First-principles data

Crystal & Symmetry & System & Method & Remark & Formation energy [eV] \\
\hline
Pt$_2$S$_8$SnTi & P2/m & neutral tin-on-sulfur antisite (SnS) (site 4 of 4), supercell size: 24 atoms, reference: pure elements & SCAN+rVV10 & doubtful: it includes the strain energy of another functional's geometry & 1.2 \\
Sb$_6$Sc$_5$Zr & C2/m & neutral scandium-site vacancy (VSc) (site 3 of 3), supercell size: 48 atoms, reference: pure elements & DFT-PBEsol & - & 3.1 \\
K2H2MnOF5 & P21/m & neutral O vacancy, 44-atom cell, from the pure elements & DFT-r2SCAN & not the ground state & 3.4 \\
Cu$_3$Si (tricopper silicide) & Pmmn & neutral copper-on-silicon antisite (CuSi), Si-rich environment, 32 atoms per supercell & PET-OMat-S (machine-learned potential) & - & 0.3 \\
Al$_4$Rh$_3$ & R$\bar{3}$m & neutral aluminum-site vacancy (VAl) (13-fold site), Rh-rich environment, 28 atoms per supercell & PET-MAD-S 1.6 (machine-learned potential) & - & 1.5 \\
Al$_2$C$_4$Ta$_5$W & P$\bar{3}$m1 & neutral carbon-on-aluminum antisite (CAl), supercell size: 48 atoms, reference: pure elements & DFT-PBEsol & - & 4.1 \\
AgAuZr$_2$ & P4/mmm & neutral zirconium-site vacancy (VZr), supercell size: 32 atoms, reference: pure elements & MACE-MPA-0 (machine-learned potential) & - & 1.7 \\
FePd$_7$ & Fm$\bar{3}$m & neutral palladium-on-iron antisite (PdFe), Fe-rich environment, 32 atoms per supercell & DFT-PBEsol & - & 0.2 \\
As$_4$Ga$_3$In$_5$Sb$_4$ & P1 & neutral antimony-site vacancy (VSb) (site 4 of 4), supercell size: 32 atoms, reference: pure elements & DFT-r2SCAN & - & 2.2 \\
CuGa$_6$Sr & P4/mmm & neutral gallium-site vacancy (VGa) (next to 2 Cu and 3 Ga), supercell size: 32 atoms, reference: pure elements & optB88-vdW & doubtful: it includes the strain energy of another functional's geometry & 0.7 \\
AgNTi$_2$Zr & P4/mmm & neutral native nitrogen interstitial (N$_{i}$), supercell size: 30 atoms, reference: pure elements & r²SCAN+D3(BJ)-ATM & - & -2.9 \\
CdSe$_4$Sn$_3$ & R$\bar{3}$m & neutral copper interstitial (Cu$_{i}$), supercell size: 32 atoms, reference: pure elements & r²SCAN-L & doubtful: it includes the strain energy of another functional's geometry & 1.2 \\